TaTiRu2, (110) film, about 9 Å thick, with Co for the outermost Ru by DFT-PBE → mean distance to the closest neighbouring atom 2.564 angstrom, thickness between the outermost atoms 6.596 angstrom, substituent–host nearest-neighbor distance in the film 2.450 angstrom
GeSb2S2Te2 (R3m, no. 160) by rev-vdW-DF2 → calculated VBM–CBM gap 0.59 eV